Calculated properties

- CsLi2Cd2F7 (Imm2): r2SCAN electron effective mass along a 0.48 m_0, electron effective mass along c 0.48 m_0, electron effective mass along [010] 0.59 m_0
- Ni8PtP2 (Cm): r2SCAN avg. Bader vol. (Ni) 10.2 Å3, avg. Bader vol. (Pt) 17.2 Å3, avg. Bader vol. (P) 12.4 Å3